Computed values

We ran DFT-PBEsol on K2NaLuF6 [I4/m, No. 87] (with the lattice vectors of Rb2NaLuF6) and found that its static dielectric constant ε0 is 18.0.